Computed values

We ran PBE on a free-standing 2D crystal of HfSSe (P2/m) (3 ML) and found that its conduction band minimum below the vacuum level is 5.33 eV.
When Cu substituting for Zn (4-fold site) in Co3Zn2O8 (P63mc) (1 in 4) is calculated with WC (remark: doubtful: it includes the strain energy of another functional's geometry), the substitutional energy is 2.02 eV.
When ordered Sn0.5Ge0.5Se2 (P2/m) is calculated with LDA, the atomic volume is 23.1 A^3/atom.
We ran vdW-DF on Cd6Te4SSe (Cm) and found that its atomic volume is 35.7 A^3/atom.
When Se substituting for Cl in CsKHCl (P4mm) (1 in 8) is calculated with PBEsol, the unit cell dimension a is 4.369 angstrom, the unit-cell edge length c is 6.827 angstrom, the average distance from the dopant site to its 6 nearest neighbors is 3.231 angstrom and the ΔV_atom/V_atom is 0.075 %.
We ran PBE on a neutral hydrogen interstitial defect (H_i) in CuAl2-type NiZr2 (simulation box of 24 atoms) and found that its largest displacement of a host atom is 0.051 angstrom.
We ran RPBE on Pd2ZnMn (Pmmm) and found that its density of states within about 0.2 eV of the Fermi energy is 0.303 states/eV per atom, its avg. Fermi velocity v_F is 6.374 10⁵ m/s, its near-E_F spin polarization is -16.14 % and its highest spin magnetic moment among all atomic sites is 3.921 μ_B.
We ran PBEsol+D3(BJ) on a (100)-oriented ZnCd2S2Se surface (Imm2) (t_film = 4.1 Å) and found that its E_vac − E_VBM is 5.89 eV.